Computed values

With DFT-PBEsol, we obtain for Sr<sub>2</sub>ScTaO<sub>6</sub> (#15) (+1% biaxial strain in the (001) plane) an energy relative to the unstrained cell of 2.256 meV/atom and a mean in-plane stress, positive in tension of 2.923 GPa.